[HSE06 on r²SCAN geometries] C [Fd-3m], in shear on (110) along [1-10], other stresses relaxed (remark: on a coarse k-mesh that may miss the band edges): band-gap energy at the highest point of the r2SCAN stress–strain curve = 0.00 eV
[DFT-r2SCAN] Si [Fd-3m], periodically ordered alloy containing 1 In_Si per 16 Si lattice sites, neutral Si15In cell of symmetry F-43m, in shear on (111) along [11-2], other stresses relaxed (remark: on a coarse k-mesh that may miss the band edges): band gap at the r2SCAN peak stress (highest occupied to lowest unoccupied level, zero if the solute adds carriers) = 0.00 eV